Simulation summary

At the RPBE level, In2Ga2AsSb3 (Cm) shows a calculated band gap of 0.00 eV.